ScHf6Zr3N12 [P2/m] | LDA | calculated E_gap 0.00 eV